Calculated properties

[HSE06] hexagonal La₂O₃ [No. 164], nitrogen–silicon complex (N(O)–Si(La)), charge +3, spin 1/2, on the O site with 4 La at a mean 2.39 Å, about C1 symmetry, nucleus: La with 7 O at 2.33 to 2.80 Å and 1 N at 3.01 Å, 3.01 Å from the atom with the most spin (remark: the isotropic part lacks core polarization): isotropic HFCC for lanthanum-139 = -17.3 MHz, anisotropic ¹³⁹La hyperfine coupling constant b (A∥ = a + 2b) = -2.66 MHz